Computed values

sinoite (disilicon dinitride oxide), Sb dopant on a Si site (Sb_{Si}), total spin moment of 0 μB in the +1 charge state and 1 μB in the 0 charge state | r2SCAN + one-dimensional multiphonon theory with HSE06 coupling (remark: such values missed their lab check badly, and real capture can be far faster) | direct multiphonon capture cross-section at 300 K (hole capture at charge 0): 7.1e-17 cm²
monoclinic gallium oxide, complex formed by a H interstitial and a native O interstitial (H_{i}–O_{i}), N↑ − N↓ equivalent to 1 μB at q = 0 and 0 μB at q = -1, higher-lying local minimum at q = 0 | HISS + one-dimensional multiphonon theory with HSE06 coupling (remark: one charge is never the lowest (negative U); the host also self-traps holes; from an extrapolated curve; near or past the s-wave limit, so it only shows fast capture; such values missed their lab check badly, and real capture can be far faster) | direct multiphonon capture cross-section at 300 K (hole capture at charge -1): 5e-13 cm²
alpha-Al2O3 [R-3c], interstitial Cu, net spin 0 μB at charge +1 and 1 μB at charge 0 | r2SCAN + one-dimensional multiphonon theory with HSE06 coupling (remark: one charge is never the lowest (negative U); from an extrapolated curve; other routes probably dominate; such values missed their lab check badly, and real capture can be far faster) | direct multiphonon capture cross-section at 300 K (electron capture at charge +1): 1.1e-16 cm²
silicon (Si), complex formed by substitutional Pt and a Li interstitial (Pt_{Si}–Li_{i}), total spin moment of 0 μB in the +1 charge state and 1 μB in the 0 charge state | r2SCAN + one-dimensional multiphonon theory with HSE06 coupling (remark: the spin is unsure; from an extrapolated curve; other routes probably dominate; such values missed their lab check badly, and real capture can be far faster) | direct multiphonon capture cross-section at 300 K (electron capture at charge +1): 1.7e-20 cm²
wurtzite AlN [P63mc], W on Al's site, net spin 2 μB at charge +1 and 3 μB at charge 0 | DD-r2SCAN + one-dimensional multiphonon theory with HSE06 coupling (remark: the spin is unsure; the carrier changes its orbital on the way; from an extrapolated curve; other routes probably dominate; such values missed their lab check badly, and real capture can be far faster) | direct multiphonon capture cross-section at 300 K (electron capture at charge +1): 2.9e-18 cm²
baddeleyite-type hafnium oxide, complex formed by an O vacancy and a H interstitial (V_{O}–H_{i}), 3-fold Hf-coordinated O site, mean distance 2.08 Å, total magnetic moment 1 μB for q = +2 and 0 μB for q = +1, metastable configuration for q = +2 | DD-r2SCAN + one-dimensional multiphonon theory with HSE06 coupling (remark: one charge is never the lowest (negative U); the pair isn't bound at some charges; the carrier changes its orbital on the way; the host also self-traps holes; from an extrapolated curve; such values missed their lab check badly, and real capture can be far faster) | direct multiphonon capture cross-section at 300 K (hole capture at charge +1): 1.5e-17 cm²
HfZrO4 [Pc], Au on Hf's site, net spin 1 μB at charge -4 and 0 μB at charge -5, in a metastable form at charge -4 | HISS + one-dimensional multiphonon theory with HSE06 coupling (remark: one charge is never the lowest (negative U); it has rearranged away from the named sites; an unsure charge correction; the repulsion is overstated; such values missed their lab check badly, and real capture can be far faster) | direct multiphonon capture cross-section at 300 K (electron capture at charge -4): 9.7e-24 cm²
zinc oxide (ZnO), Bi dopant on a Zn site (Bi_{Zn}), total spin moment of 1 μB in the +2 charge state and 0 μB in the +1 charge state | r2SCAN + one-dimensional multiphonon theory with HSE06 coupling (remark: one charge would lose its carrier to a band; from an extrapolated curve; other routes probably dominate; such values missed their lab check badly, and real capture can be far faster) | direct multiphonon capture cross-section at 300 K (electron capture at charge +2): 2.8e-17 cm²
zinc-blende GaAs [F-43m], S on As's site next to a vacancy of Ga, net spin 1 μB at charge -1 and 0 μB at charge -2 | r2SCAN + one-dimensional multiphonon theory with HSE06 coupling (remark: other routes probably dominate; such values missed their lab check badly, and real capture can be far faster) | direct multiphonon capture cross-section at 300 K (electron capture at charge -1): 1.6e-24 cm²
4H-silicon carbide [P63mc, no. 186], complex formed by a N dopant on a C site and an O dopant on a C site (N_{C}–O_{C}), hexagonal–hexagonal C site pair, spin magnetic moment 1 μB at charge +2 and 0 μB at charge +1, in a higher-lying local minimum at charge +1 | r2SCAN + one-dimensional multiphonon theory with HSE06 coupling (remark: the pair isn't bound at some charges; from an extrapolated curve; such values missed their lab check badly, and real capture can be far faster) | direct multiphonon capture cross-section at 300 K (hole capture at charge +1): 2.7e-18 cm²
monoclinic IGZO (InGaZnO4) [P2/m, no. 10], complex formed by a N dopant on an O site and a Sn dopant on a Ga site (N_{O}–Sn_{Ga}), ordered cation arrangement, at the O site with 2 Ga and 2 Zn nearest neighbours, mean distance 2.03 Å, net magnetization 1 μB in charge state +1 and 0 μB in charge state 0, metastable structure in charge state 0 | DD-r2SCAN + one-dimensional multiphonon theory with HSE06 coupling (remark: depends on where the coupling is taken; such values missed their lab check badly, and real capture can be far faster) | direct multiphonon capture cross-section at 300 K (hole capture at charge 0): 9.7e-18 cm²
antiferrodistortive strontium titanate, Mo dopant on a Ti site (Mo_{Ti}), total spin moment of 0 μB in the +2 charge state and 1 μB in the +1 charge state | r2SCAN + one-dimensional multiphonon theory with HSE06 coupling (remark: depends on the cell's size; may include a distortion of the host itself; depends on where the coupling is taken; such values missed their lab check badly, and real capture can be far faster) | direct multiphonon capture cross-section at 300 K (hole capture at charge +1): 9.5e-21 cm²
rutile tin dioxide, Mo dopant on a Sn site (Mo_{Sn}), total spin moment of 1 μB in the +1 charge state and 2 μB in the 0 charge state | DD-r2SCAN + one-dimensional multiphonon theory with HSE06 coupling (remark: other routes probably dominate; such values missed their lab check badly, and real capture can be far faster) | direct multiphonon capture cross-section at 300 K (electron capture at charge +1): 4.6e-20 cm²
bixbyite In2O3 [Ia-3], Se on O's site, net spin 1 μB at charge +1 and 0 μB at charge 0 | HSE06 + one-dimensional multiphonon theory (remark: one charge is never the lowest (negative U); the host also self-traps holes; from an extrapolated curve; depends on where the coupling is taken; such values missed their lab check badly, and real capture can be far faster) | direct multiphonon capture cross-section at 300 K (hole capture at charge 0): 1.4e-16 cm² | direct multiphonon capture cross-section at 150 K (hole capture at charge 0): 1e-16 cm² | direct multiphonon capture cross-section at 450 K (hole capture at charge 0): 2e-16 cm² | direct multiphonon capture coefficient at 300 K (hole capture at charge 0): 7.5e-10 cm³/s | activation energy of the capture cross-section near 300 K (hole capture at charge 0): 0.02 eV
rhombohedral lanthanum aluminate, Fe dopant on an Al site (Fe_{Al}), total spin moment of 3 μB in the +2 charge state and 2 μB in the +1 charge state | DD-r2SCAN + one-dimensional multiphonon theory with HSE06 coupling (remark: the spin is unsure; a lower electronic state was found; such values missed their lab check badly, and real capture can be far faster) | direct multiphonon capture cross-section at 300 K (hole capture at charge +1): 5.5e-19 cm²
anatase TiO2 [I41/amd], vacancy of Ti, net spin 2 μB at charge 0 and 1 μB at charge -1, in a metastable form at charge -1 | DD-r2SCAN + one-dimensional multiphonon theory with HSE06 coupling (remark: one charge is never the lowest (negative U); from an extrapolated curve; such values missed their lab check badly, and real capture can be far faster) | direct multiphonon capture cross-section at 300 K (electron capture at charge 0): 1e-15 cm²
Cu2O [Pn-3m], N on O's site, net spin 1 μB at charge 0 and 0 μB at charge -1 | DD-r2SCAN + one-dimensional multiphonon theory with HSE06 coupling (remark: from an extrapolated curve; other routes probably dominate; such values missed their lab check badly, and real capture can be far faster) | direct multiphonon capture cross-section at 300 K (hole capture at charge -1): 1.5e-21 cm²
magnesium oxide (MgO), C dopant on an O site (C_{O}), total spin moment of 2 μB in the 0 charge state and 1 μB in the -1 charge state | HSE06 + one-dimensional multiphonon theory (remark: the carrier changes its orbital on the way; from an extrapolated curve; other routes probably dominate; such values missed their lab check badly, and real capture can be far faster) | direct multiphonon capture cross-section at 300 K (hole capture at charge -1): 4.3e-24 cm² | direct multiphonon capture cross-section at 150 K (hole capture at charge -1): 1.8e-24 cm² | direct multiphonon capture cross-section at 450 K (hole capture at charge -1): 3e-23 cm² | direct multiphonon capture coefficient at 300 K (hole capture at charge -1): 3.3e-17 cm³/s | activation energy of the capture cross-section near 300 K (hole capture at charge -1): 0.09 eV
bixbyite yttrium oxide, H interstitial (H_{i}), N↑ − N↓ equivalent to 1 μB at q = 0 and 0 μB at q = -1, higher-lying local minimum at q = 0 | HISS + one-dimensional multiphonon theory with HSE06 coupling (remark: one charge is never the lowest (negative U); the host also self-traps holes; such values missed their lab check badly, and real capture can be far faster) | direct multiphonon capture cross-section at 300 K (hole capture at charge -1): 2.1e-15 cm²
zinc selenide (ZnSe), Cu dopant on a Zn site (Cu_{Zn}), total spin moment of 1 μB in the 0 charge state and 0 μB in the -1 charge state | DD-r2SCAN + one-dimensional multiphonon theory with HSE06 coupling (remark: from an extrapolated curve; other routes probably dominate; such values missed their lab check badly, and real capture can be far faster) | direct multiphonon capture cross-section at 300 K (hole capture at charge -1): 2.7e-21 cm²
hexagonal La2O3 [P-3m1], Ti on La's site, net spin 0 μB at charge -1 and 1 μB at charge -2 | HISS + one-dimensional multiphonon theory with HSE06 coupling (remark: the spin is unsure; a lower electronic state was found; such values missed their lab check badly, and real capture can be far faster) | direct multiphonon capture cross-section at 300 K (electron capture at charge -1): 1e-17 cm²
C [Fd-3m], B on C's site next to a vacancy of C, net spin 1 μB at charge -2 and 0 μB at charge -3 | HSE06 + one-dimensional multiphonon theory (remark: the pair isn't bound at some charges; an unsure charge correction; the repulsion is overstated; such values missed their lab check badly, and real capture can be far faster) | direct multiphonon capture cross-section at 300 K (electron capture at charge -2): 1.5e-21 cm² | direct multiphonon capture cross-section at 150 K (electron capture at charge -2): 2.9e-23 cm² | direct multiphonon capture cross-section at 450 K (electron capture at charge -2): 8.5e-21 cm² | direct multiphonon capture coefficient at 300 K (electron capture at charge -2): 2.5e-14 cm³/s | activation energy of the capture cross-section near 300 K (electron capture at charge -2): 0.12 eV
baddeleyite (zirconia), C interstitial (C_{i}), N↑ − N↓ equivalent to 1 μB at q = -1 and 0 μB at q = -2, higher-lying local minimum at q = -2 | HSE06 + one-dimensional multiphonon theory (remark: one charge is never the lowest (negative U); such values missed their lab check badly, and real capture can be far faster) | direct multiphonon capture cross-section at 300 K (electron capture at charge -1): 1.1e-17 cm² | direct multiphonon capture cross-section at 150 K (electron capture at charge -1): 2.5e-18 cm² | direct multiphonon capture cross-section at 450 K (electron capture at charge -1): 2.4e-17 cm² | direct multiphonon capture coefficient at 300 K (electron capture at charge -1): 7.7e-11 cm³/s | activation energy of the capture cross-section near 300 K (electron capture at charge -1): 0.05 eV
gallium phosphide (GaP), Ir dopant on a Ga site (Ir_{Ga}), total spin moment of 0 μB in the +2 charge state and 1 μB in the +1 charge state | HSE06 + one-dimensional multiphonon theory (remark: such values missed their lab check badly, and real capture can be far faster) | direct multiphonon capture cross-section at 300 K (hole capture at charge +1): 1.2e-15 cm² | direct multiphonon capture cross-section at 150 K (hole capture at charge +1): 6.3e-16 cm² | direct multiphonon capture cross-section at 450 K (hole capture at charge +1): 1.4e-15 cm² | direct multiphonon capture coefficient at 300 K (hole capture at charge +1): 1.7e-08 cm³/s | activation energy of the capture cross-section near 300 K (hole capture at charge +1): 0.02 eV
gallium nitride (GaN), complex formed by a Li dopant on a Ga site and a Zn dopant on a Ga site (Li_{Ga}–Zn_{Ga}), total spin moment of 2 μB in the -1 charge state and 1 μB in the -2 charge state | DD-r2SCAN + one-dimensional multiphonon theory with HSE06 coupling (remark: the pair isn't bound at some charges; from an extrapolated curve; near or past the s-wave limit, so it only shows fast capture; such values missed their lab check badly, and real capture can be far faster) | direct multiphonon capture cross-section at 300 K (hole capture at charge -2): 2.1e-14 cm²
indium phosphide (InP), Pd dopant on an In site (Pd_{In}), total spin moment of 3 μB in the 0 charge state and 2 μB in the -1 charge state | HSE06 + one-dimensional multiphonon theory (remark: the spin is unsure; other routes probably dominate; such values missed their lab check badly, and real capture can be far faster) | direct multiphonon capture cross-section at 300 K (hole capture at charge -1): 4.9e-19 cm² | direct multiphonon capture cross-section at 150 K (hole capture at charge -1): 9.4e-21 cm² | direct multiphonon capture cross-section at 450 K (hole capture at charge -1): 6.9e-18 cm² | direct multiphonon capture coefficient at 300 K (hole capture at charge -1): 6.9e-12 cm³/s | activation energy of the capture cross-section near 300 K (hole capture at charge -1): 0.17 eV
low quartz (silica), complex formed by an Al dopant on a Si site and a H interstitial (Al_{Si}–H_{i}), total spin moment of 1 μB in the +1 charge state and 0 μB in the 0 charge state | HSE06 + one-dimensional multiphonon theory (remark: from an extrapolated curve; such values missed their lab check badly, and real capture can be far faster) | direct multiphonon capture cross-section at 300 K (hole capture at charge 0): 1.3e-16 cm² | direct multiphonon capture cross-section at 150 K (hole capture at charge 0): 3.7e-17 cm² | direct multiphonon capture cross-section at 450 K (hole capture at charge 0): 2.8e-16 cm² | direct multiphonon capture coefficient at 300 K (hole capture at charge 0): 7.6e-10 cm³/s | activation energy of the capture cross-section near 300 K (hole capture at charge 0): 0.05 eV
beta-Si3N4 [P63/m], Mg on Si's site next to Si on N's site, on the N site with 3 Si neighbours at a mean 1.73 Å, net spin 1 μB at charge 0 and 0 μB at charge -1, in a metastable form at charge 0 | r2SCAN + one-dimensional multiphonon theory with HSE06 coupling (remark: it has rearranged away from the named sites; other routes probably dominate; such values missed their lab check badly, and real capture can be far faster) | direct multiphonon capture cross-section at 300 K (hole capture at charge -1): 2.3e-22 cm²
aluminum arsenide (AlAs), As vacancy (V_{As}), total spin moment of 0 μB in the +3 charge state and 1 μB in the +2 charge state | r2SCAN + one-dimensional multiphonon theory with HSE06 coupling (remark: one charge is never the lowest (negative U); other routes probably dominate; such values missed their lab check badly, and real capture can be far faster) | direct multiphonon capture cross-section at 300 K (hole capture at charge +2): 2.8e-23 cm²
germanium (Ge), divacancy (V2) (V_{Ge}–V_{Ge}), total spin moment of 2 μB in the -2 charge state and 1 μB in the -3 charge state | DD-r2SCAN + one-dimensional multiphonon theory with HSE06 coupling (remark: the spin is unsure; a lower electronic state was found; less sure for a partly filled level; from an extrapolated curve; other routes probably dominate; such values missed their lab check badly, and real capture can be far faster) | direct multiphonon capture cross-section at 300 K (electron capture at charge -2): 1.6e-19 cm²